## monolayer SnSe in the SnS structure, +2% armchair strain, transverse lattice parameter fixed, optimized from a polar starting geometry
LDA results
remark: not checked against measurements
2D stress along the armchair axis (positive if tensile): 0.72 N/m
2D stress along the zigzag axis (positive if tensile): 0.52 N/m

## monolayer GeSe in the SnS structure, relaxed from an initially polar configuration at a biaxial strain of -4%
GGA-PBEsol results
remark: not checked against measurements
2D stress along the armchair axis (positive if tensile): -3.29 N/m
2D stress along the zigzag axis (positive if tensile): -4.29 N/m

## 1L-SnS (SnS-type), +4% armchair strain, transverse lattice parameter fixed, optimized from a polar starting geometry
LDA results
remark: not checked against measurements
2D stress along the armchair axis (positive if tensile): 0.93 N/m
2D stress along the zigzag axis (positive if tensile): 0.72 N/m

## monolayer GeS in the SnS structure, relaxed from an initially polar configuration at a biaxial strain of -4%
GGA-PBEsol results
remark: not checked against measurements
2D stress along the armchair axis (positive if tensile): -3.00 N/m
2D stress along the zigzag axis (positive if tensile): -4.26 N/m